When the protonolysis reaction Rh(CH2CHCH2)3 + (CH3)3CNH2 → Rh((CH3)3CNH)(CH2CHCH2)2 + CH3CHCH2 in the gas phase is calculated with PW6B95-D3(BJ)//ωB97X-D3(BJ) (remark: the same calculation in ωB97M-V missed its lab check on transition metals' reaction enthalpies), the reaction enthalpy at 298 K is 77.9 kJ/mol.
We ran CCSD(T)//ωB97X-D3(BJ) on the oxidative addition reaction IrCl(CO)2 + SiH2Cl2 → IrH(SiHCl2)Cl(CO)2 in the gas phase (remark: the same calculation in ωB97M-V missed its lab check on transition metals' reaction enthalpies) and found that its reaction enthalpy at 298 K is -126.7 kJ/mol.
When the gas-phase reaction Al(C2H5)2(EtCp) → AlH(C2H5)(EtCp) + C2H4 is calculated with ωB97M-V//PBE0-D3(BJ) (remark: this method missed its lab check), the reaction enthalpy at 298 K is 115.8 kJ/mol.
When the gas-phase reaction SiBr2Cl2 → SiBr2Cl + Cl is calculated with optB88-vdW//PBE0-D3(BJ) (remark: not checked against measurements), the reaction enthalpy at 298 K is 417.4 kJ/mol.
We ran ωB97M(2)//PBE0-D3(BJ) on the gas-phase reaction SbH2(vinyl) → SbH + C2H4 (remark: not checked against measurements) and found that its reaction enthalpy at 298 K is 71.9 kJ/mol.
We ran r2SCAN-D4//PBE0-D3(BJ) on the gas-phase reaction Sb(NEt2)3 → SbH(NEt2)2 + EtN=CHMe (remark: not checked against measurements) and found that its reaction enthalpy at 298 K is 87.5 kJ/mol.
We ran PBE0-D3(BJ)//ωB97X-D3(BJ) on the gas-phase ligand-exchange reaction SiH3N(CH3)2 + AlI3 → SiH2IN(CH3)2 + AlHI2 (remark: not checked against measurements) and found that its reaction enthalpy at 298 K is 38.0 kJ/mol.
When the gas-phase conversion of WOF4 to WOF3I via protonolysis by HI with release of HF is calculated with PBE0-D3(BJ)//ωB97X-D3(BJ) (remark: the same calculation in ωB97M-V missed its lab check on transition metals' reaction enthalpies), the reaction enthalpy at 298 K is 30.9 kJ/mol.
We ran PBE0-D3(BJ) on the gas-phase reaction AsH2(iPr) → AsH3 + propene (remark: not checked against measurements) and found that its reaction enthalpy at 298 K is 98.8 kJ/mol and its reaction entropy at 298 K and 1 bar is 151 J/(mol K).
We ran r2SCAN+rVV10//PBE0-D3(BJ) on the gas-phase reaction Sc(N(CH3)2)3 → Sc(CH3NCH2)(N(CH3)2) + HN(CH3)2 (remark: not checked against measurements) and found that its reaction enthalpy at 298 K is 243.6 kJ/mol.
We ran PBE0-D3(BJ) on the gas-phase reaction Al(N(CH3)2)2(MeCp) → AlH(N(CH3)2)2 + cyclo[C(CH2)CHCHCHCH] (remark: not checked against measurements) and found that its reaction enthalpy at 298 K is 184.3 kJ/mol and its reaction entropy at 298 K and 1 bar is 174 J/(mol K).
When the gas-phase reaction Hf(CH3O)3Cp + Si(NH2)4 → Hf(NHSi(NH2)3)(CH3O)2Cp + CH3OH (second reactant: a molecular model of an amino group; surface modeled: silicon nitride) is calculated with PBE0-D3(BJ)//ωB97X-D3(BJ) (remark: not checked against measurements; the new group bends back onto the metal, which a surface may not allow), the reaction enthalpy at 298 K is 30.0 kJ/mol.
We ran ωB97M-V//PBE0-D3(BJ) on the gas-phase reaction MoO2(acac)2 → MoO(acac)2 + O (acac: acetylacetonate) (remark: not checked against measurements; unsure, as CCSD(T) disagrees; a ground state's spin is unsure) and found that its reaction enthalpy at 298 K is 485.7 kJ/mol.
When the gas-phase reaction Hf(nPr)(NMe2)3 → HfH(NMe2)3 + propene is calculated with ωB97M-V//PBE0-D3(BJ) (remark: not checked against measurements), the reaction enthalpy at 298 K is 106.6 kJ/mol, the Gibbs energy of reaction at 298 K and 1 bar is 56 kJ/mol, the Gibbs energy of reaction at 500 K and 1 bar is 20 kJ/mol and the Gibbs energy of reaction at 700 K and 1 bar is -16 kJ/mol.
When the gas-phase reaction PtCl2(CO)2 → PtCl(CO)2 + Cl is calculated with CCSD(T)//PBE0-D3(BJ) (remark: not checked against measurements), the reaction enthalpy at 298 K is 323.3 kJ/mol.
We ran rev-vdW-DF2//PBE0-D3(BJ) on the gas-phase reaction Zn(iPr-amd)(C2H5) → ZnH(iPr-amd) + C2H4 (iPr-amd: N,N'-diisopropylacetamidinate) (remark: not checked against measurements) and found that its reaction enthalpy at 298 K is 94.3 kJ/mol.
We ran ωB97M-V//ωB97X-D3(BJ) on the gas-phase protolysis SiH3N(CH3)2 + CH3OH → SiH2(N(CH3)2)(OCH3) + H2 and found that its reaction enthalpy at 298 K is -104.9 kJ/mol, its Gibbs energy of reaction at 100 °C and 1 bar is -88.2 kJ/mol, its Gibbs energy of reaction at 200 °C and 1 bar is -83.4 kJ/mol, its Gibbs energy of reaction at 300 °C and 1 bar is -78.8 kJ/mol and its Gibbs energy of reaction at 400 °C and 1 bar is -74.4 kJ/mol.
We ran RPBE//PBE0-D3(BJ) on the gas-phase reaction SiI3N(C(CH3)(NCH3))(CH3) → SiI3NHCH3 + CH3NCCH2 (remark: not checked against measurements) and found that its reaction enthalpy at 298 K is 96.9 kJ/mol.
When the insertion reaction AlH(CH3)2 + SiH2 → AlH(SiH2CH3)(CH3) in the gas phase is calculated with ωB97M-V//ωB97X-D3(BJ), the reaction enthalpy at 298 K is -207.4 kJ/mol, the Gibbs energy of reaction at 100 °C and 1 bar is -149.9 kJ/mol, the Gibbs energy of reaction at 200 °C and 1 bar is -134.3 kJ/mol, the Gibbs energy of reaction at 300 °C and 1 bar is -118.7 kJ/mol and the Gibbs energy of reaction at 400 °C and 1 bar is -103.2 kJ/mol.
When the gas-phase reaction Al(CH3CH(CH3)O)Cl2 → Al(CH3)Cl2 + CH3CHO is calculated with r2SCAN-D4//PBE0-D3(BJ) (remark: not checked against measurements), the reaction enthalpy at 298 K is 158.8 kJ/mol.
When the gas-phase reaction AlH2(OtBu) → AlH2(OH) + Me2C=CH2 is calculated with ωB97M-V//PBE0-D3(BJ) (remark: not checked against measurements), the reaction enthalpy at 298 K is 57.6 kJ/mol, the Gibbs energy of reaction at 298 K and 1 bar is 7 kJ/mol, the Gibbs energy of reaction at 500 K and 1 bar is -28 kJ/mol and the Gibbs energy of reaction at 700 K and 1 bar is -63 kJ/mol.
When the gas-phase reaction IrF3 → IrF2 + F is calculated with CCSD(T)//PBE0-D3(BJ) (remark: not checked against measurements; the program warned about an electronic state), the reaction enthalpy at 298 K is 291.5 kJ/mol.
We ran CCSD(T)//ωB97X-D3(BJ) on the gas-phase ligand-exchange reaction AlH(CH3)2 + BCl3 → AlH(CH3)Cl + BCl2CH3 (remark: not checked against measurements) and found that its reaction enthalpy at 298 K is -110.6 kJ/mol.
When the gas-phase reaction Al(CH3CH(CH2)CH3)2(N(CH3)2) → Al(CH3CH(CH2)CH3)2 + N(CH3)2 is calculated with ωB97M-V//PBE0-D3(BJ) (remark: not checked against measurements), the reaction enthalpy at 298 K is 406.6 kJ/mol.
When the gas-phase reaction RuO2 → RuO + O is calculated with r2SCAN-D4//PBE0-D3(BJ) (remark: not checked against measurements; the program warned about an electronic state; spin-orbit coupling is treated only roughly), the reaction enthalpy at 298 K is 517.9 kJ/mol.
We ran CCSD(T)//PBE0-D3(BJ) on the gas-phase reaction GeMe3(nPr) → GeHMe3 + propene (remark: not checked against measurements) and found that its reaction enthalpy at 298 K is 105.2 kJ/mol.
We ran PW6B95-D3(BJ)//ωB97X-D3(BJ) on the gas-phase silylation NbF5 + Si2Cl6 → Nb(SiCl3)F4 + SiCl3F (remark: not checked against measurements) and found that its reaction enthalpy at 298 K is 13.8 kJ/mol.
When the gas-phase reaction SiCl2I2 → SiCl2I + I is calculated with r2SCAN-D4//PBE0-D3(BJ), the reaction enthalpy at 298 K is 272.2 kJ/mol.
We ran ωB97M-V//PBE0-D3(BJ) on the gas-phase reaction Nb(NEtMe)5 → Nb(NHMe)(NEtMe)4 + C2H4 (remark: not checked against measurements) and found that its reaction enthalpy at 298 K is 71.8 kJ/mol, its Gibbs energy of reaction at 298 K and 1 bar is 17 kJ/mol, its Gibbs energy of reaction at 500 K and 1 bar is -20 kJ/mol and its Gibbs energy of reaction at 700 K and 1 bar is -56 kJ/mol.
We ran rev-vdW-DF2//PBE0-D3(BJ) on the gas-phase reaction cyclo[CH(SiI3)CHCHCHCH] → cyclo[C(SiI2)CHCHCHCH] + HI (remark: not checked against measurements) and found that its reaction enthalpy at 298 K is 231.7 kJ/mol.
We ran r2SCAN-D4//ωB97X-D3(BJ) on the gas-phase oxidative addition PtCl2(CO)2 + NH3 → PtH(NH2)Cl2(CO)2 (remark: the same calculation in ωB97M-V missed its lab check on transition metals' reaction enthalpies) and found that its reaction enthalpy at 298 K is 163.9 kJ/mol.
We ran ωB97M(2)//PBE0-D3(BJ) on the gas-phase reaction Si3H8 + H2O → SiH2(SiH3)(OH) + SiH4 (remark: not checked against measurements) and found that its reaction enthalpy at 298 K is -75.6 kJ/mol.